Computed values

At the PBEsol level, a neutral Ta vacancy in K3TaSeTe3 [R3m] (32-atom cell) shows a calculated gap between filled and empty levels of 0.172 eV. According to DSH, substitutional lead on the tungsten site in scheelite-type barium tungstate (dopant: Pb, 12.5%) has a calculated gap between filled and empty levels of 3.934 eV, a net spin moment of the cell of 2 μB and a largest spin moment on one atom of 0.891 μB. According to optPBE-vdW, As substituting for S (site 3 of 4) in Pb5Sn3S4Se4 [Pmm2] (12.5% As) has a calculated gap between filled and empty levels of 0.000 eV. According to HSE06, Er substituting for Mo in scheelite-type SrMoO4 [I41/a] (1 in 4) has a calculated gap between filled and empty levels of 1.503 eV, a net spin moment of the cell of 6 μB and a largest spin moment on one atom of 3.085 μB. At the HSE06 level, substitutional cobalt on the cadmium site in tetragonal cadmium indate [I41/amd, no. 141] (substitution level 1/4) shows a calculated gap between filled and empty levels of 1.879 eV, a net spin moment of the cell of 3 μB and a largest spin moment on one atom of 2.675 μB. At the r²SCAN50 level, substitutional fluorine on the oxygen site (3-fold site) in fergusonite gadolinium niobate (substitution level 1/16) shows a calculated gap between filled and empty levels of 4.478 eV, a net spin moment of the cell of 27 μB and a largest spin moment on one atom of 6.976 μB. According to HSE06+D3(BJ), substitutional chromium on the bismuth site (6-fold site) in laitakarite (Bi4Se3) (substitution level 1/16) (remark: doubtful: the moment doesn't fit the electron count, so bands are partly filled on this k-mesh) has a calculated gap between filled and empty levels of 0.000 eV, a net spin moment of the cell of 4 μB and a largest spin moment on one atom of 3.500 μB. According to AM05, substitutional bismuth on the titanium site (site 1 of 2) in monoclinic Ti2La2SiO9 [C2/m, no. 12] (substitution level 1/4) has a calculated gap between filled and empty levels of 0.000 eV. According to HSE12, a neutral P-on-Ga antisite (next to 3 As and 1 P) in Ga3PAsSb [P3m1] (36-atom cell) has a calculated gap between filled and empty levels of 0.000 eV, a net spin moment of the cell of 0.000 μB and a largest spin moment on one atom of 0.000 μB. According to rVV10, a neutral sulfur vacancy (next to 3 Zr) in trigonal ZrHfSSe3 [P3m1, no. 156] (48 atoms/cell) (remark: doubtful: the moment doesn't fit the electron count, so bands are partly filled on this k-mesh) has a calculated gap between filled and empty levels of 0.000 eV. At the HSE06 level, substitutional phosphorus on the carbon site (site 2 of 2) in monoclinic AgC2O2 [P21/c, no. 14] (dopant: P, 6.25%) shows a calculated gap between filled and empty levels of 1.514 eV, a net spin moment of the cell of 1 μB and a largest spin moment on one atom of 0.205 μB. According to HSE06, tetragonal InTlCu2S4 [I-4, no. 82] has a calculated gap between filled and empty levels of 0.547 eV. At the DD-PBE0 level, neutral aluminum on the antimony site in orthorhombic AlIn3As3Sb [Pmm2, no. 25] (32 atoms/cell) (remark: doubtful: a hybrid seldom loses a moment, so this one has probably kept a false state from its start) shows a calculated gap between filled and empty levels of 0.000 eV, a net spin moment of the cell of 0.000 μB and a largest spin moment on one atom of 0.000 μB. According to HSE06, substitutional strontium on the potassium site (6-fold site) in tetragonal K3NO3 [I4cm, no. 108] (dopant: Sr, 16.7%) has a calculated gap between filled and empty levels of 0.000 eV, a net spin moment of the cell of 1 μB and a largest spin moment on one atom of 0.243 μB. According to PBEsol, neutral selenium on the sulfur site (site 2 of 2) in monoclinic Pb7S3Se4 [C2/m, no. 12] (42 atoms/cell) has a calculated gap between filled and empty levels of 0.154 eV. At the PBEsol level, triclinic Sn12Sr3P2Se13 [P1, no. 1] (close dopant pair) shows a calculated gap between filled and empty levels of 0.000 eV. According to PBEsol+D3, rhombohedral Al3GaIn4Sb8 [R3m, no. 160] has a calculated gap between filled and empty levels of 0.062 eV. At the rMS-RPBEl level, triclinic SnGe7SeTe7 [P1, no. 1] shows a calculated gap between filled and empty levels of 0.025 eV. At the HSE06 level, Cl substituting for S (next to 1 Ag, 2 Y and 1 Zr) in YAgZrS4 [Imma] (1 in 16) shows a calculated gap between filled and empty levels of 0.000 eV. According to HSE06, substitutional arsenic on the silicon site (site 2 of 3) in trigonal ordered Sn0.0625Ge0.75Si0.1875 [P3m1, no. 156] (substitution level 1/9) (remark: doubtful: the moment doesn't fit the electron count, so bands are partly filled on this k-mesh) has a calculated gap between filled and empty levels of 0.000 eV, a net spin moment of the cell of 0.501 μB and a largest spin moment on one atom of 0.032 μB. At the HSE06 level, substitutional rhenium on the manganese site (site 1 of 2) in triclinic MnZnSiO5 [P-1, no. 2] (substitution level 1/4) (remark: not the ground state) shows a calculated gap between filled and empty levels of 0.820 eV, a net spin moment of the cell of 12 μB and a largest spin moment on one atom of 3.468 μB. According to r2SCAN, substitutional arsenic on the sulfur site (next to 1 Mn and 2 Ni) in a sheet of NiMnS4 (substitution level 1/24) (remark: doubtful: the moment doesn't fit the electron count, so bands are partly filled on this k-mesh) has a calculated gap between filled and empty levels of 0.000 eV. At the rVV10 level, a neutral tungsten vacancy (next to 6 Te) in orthorhombic ordered WS0.5Te1.5 [Pmn21, no. 31] (24 atoms/cell) shows a calculated gap between filled and empty levels of 0.000 eV. At the HSE06 level, substitutional indium on the gallium site (5-fold site) in orthorhombic Ga3Fr2 [Fmmm, no. 69] (substitution level 1/18) shows a calculated gap between filled and empty levels of 0.145 eV. At the r²SCAN+rVV10 level, substitutional nickel on the bismuth site (site 2 of 2) in triclinic bismuth tantalate [P-1, no. 2] (dopant: Ni, 25%) shows a calculated gap between filled and empty levels of 0.960 eV. According to SCAN+rVV10, orthorhombic hafnium pentatelluride [Cmcm, no. 63] has a calculated gap between filled and empty levels of 0.000 eV. According to r²SCAN+D3(BJ), substitutional silver on the germanium site in orthorhombic copper germanate [Pmma, no. 51] (substitution level 1/8) (remark: not the ground state) has a calculated gap between filled and empty levels of 0.120 eV. According to LDA, Ir substituting for Ga (site 2 of 2) in CaGa4O7 [C2/c] (1 in 8) has a calculated gap between filled and empty levels of 0.283 eV. According to PBEsol, a neutral indium vacancy (site 1 of 5) in rhombohedral Ga2In5P6As [R3m, no. 160] (42 atoms/cell) (remark: doubtful: the moment doesn't fit the electron count, so bands are partly filled on this k-mesh) has a calculated gap between filled and empty levels of 0.000 eV. At the optPBE-vdW level, a neutral selenium vacancy (3-fold site) in monoclinic Te3Se4 [C2/m, no. 12] (35 atoms/cell) (remark: doubtful: the cells may differ in a second way, such as a distortion that only some of them made, so their differences needn't come from the stated change) shows a calculated gap between filled and empty levels of 0.000 eV. According to HSE06, tetragonal ZnSrSb2 [I4/mmm, no. 139] has a calculated gap between filled and empty levels of 0.000 eV. At the HISS level, a neutral Si vacancy (site 3 of 8) in Sn3GeSi8 [P3m1] (48-atom cell) (remark: doubtful: the moment doesn't fit the electron count, so bands are partly filled on this k-mesh) shows a calculated gap between filled and empty levels of 0.000 eV, a net spin moment of the cell of 1.5 μB and a largest spin moment on one atom of 0.295 μB.